DFT results

| Compound | Case | Functional | Electron affinity [eV] |
|---|---|---|---|
| CdBr<sub>2</sub> | two-dimensional (2D) nanosheet, in-plane uniaxial ε = +2%, ⊥ shortest lattice translation, other dimensions kept constant | r2SCAN | 3.78 |
| As<sub>2</sub>Sb<sub>2</sub>STe<sub>5</sub> | two-dimensional (2D) nanosheet | HSE06 | 4.02 |